{"formula": "Sc-doped layered hexagonal AlN (41.7% of cation sites, layers held flat)", "case": "clamped to the wurtzite phase's (0001) plane at -3% biaxial strain, one quasi-random Al28Sc20N48 cell", "xc": "HSE06 on r2SCAN+rVV10 geometries", "remark": "not checked against measurements", "highest occupied eigenvalue with the wurtzite film's set to zero (anion alignment) [eV]": 1.50, "lowest unoccupied level with respect to that of the wurtzite film, using the anions for alignment [eV]": -0.86}
{"formula": "La-doped layered hexagonal Al0.67Sc0.33N (16.7% of cation sites, layers held flat)", "case": "clamped to the wurtzite phase's (0001) plane at -3% biaxial strain, one quasi-random Al24Sc16La8N48 cell", "xc": "HSE06 on r2SCAN+rVV10 geometries", "remark": "not checked against measurements", "highest occupied eigenvalue with the wurtzite film's set to zero (anion alignment) [eV]": 0.18, "lowest unoccupied level with respect to that of the wurtzite film, using the anions for alignment [eV]": -0.16}
{"formula": "Sc-doped layered hexagonal AlN (16.7% of cation sites, layers held flat)", "case": "clamped to the wurtzite phase's (0001) plane at -2% biaxial strain, one quasi-random Al40Sc8N48 cell", "xc": "HSE06 on r2SCAN+rVV10 geometries", "remark": "not checked against measurements", "highest occupied eigenvalue with the wurtzite film's set to zero (anion alignment) [eV]": 1.69, "lowest unoccupied level with respect to that of the wurtzite film, using the anions for alignment [eV]": -0.45}
{"formula": "Lu-doped layered hexagonal GaN (16.7% of cation sites, layers held flat)", "case": "clamped to the wurtzite phase's (0001) plane at +3% biaxial strain, one quasi-random Ga40Lu8N48 cell", "xc": "HSE06 on r2SCAN+rVV10 geometries", "remark": "not checked against measurements", "highest occupied eigenvalue with the wurtzite film's set to zero (anion alignment) [eV]": 0.51, "lowest unoccupied level with respect to that of the wurtzite film, using the anions for alignment [eV]": 0.24}
{"formula": "layered hexagonal (held flat) AlN with Ca on 8.33% of the cation sites and Si on 8.33% of the cation sites", "case": "clamped to the wurtzite phase's (0001) plane at +1% biaxial strain, one quasi-random Al40Ca4Si4N48 cell", "xc": "HSE06 on r2SCAN+rVV10 geometries", "remark": "not checked against measurements", "highest occupied eigenvalue with the wurtzite film's set to zero (anion alignment) [eV]": 0.78, "lowest unoccupied level with respect to that of the wurtzite film, using the anions for alignment [eV]": 0.73}
{"formula": "Mg-doped layered hexagonal ZnO (16.7% of cation sites, layers held flat)", "case": "clamped to the wurtzite phase's (0001) plane at +1% biaxial strain, one quasi-random Zn40Mg8O48 cell", "xc": "HSE06 on r2SCAN+rVV10 geometries", "remark": "not checked against measurements", "highest occupied eigenvalue with the wurtzite film's set to zero (anion alignment) [eV]": 0.11, "lowest unoccupied level with respect to that of the wurtzite film, using the anions for alignment [eV]": 0.46}
{"formula": "La-doped layered hexagonal AlN (8.33% of cation sites, layers held flat)", "case": "clamped to the wurtzite phase's (0001) plane at -3% biaxial strain, one quasi-random Al44La4N48 cell", "xc": "HSE06 on r2SCAN+rVV10 geometries", "remark": "not checked against measurements", "highest occupied eigenvalue with the wurtzite film's set to zero (anion alignment) [eV]": 0.40, "lowest unoccupied level with respect to that of the wurtzite film, using the anions for alignment [eV]": -0.70}
{"formula": "Y-doped layered hexagonal GaN (33.3% of cation sites, layers held flat)", "case": "clamped to the wurtzite phase's (0001) plane at +2% biaxial strain, one quasi-random Ga32Y16N48 cell", "xc": "HSE06 on r2SCAN+rVV10 geometries", "remark": "not checked against measurements", "highest occupied eigenvalue with the wurtzite film's set to zero (anion alignment) [eV]": 0.49, "lowest unoccupied level with respect to that of the wurtzite film, using the anions for alignment [eV]": 0.12}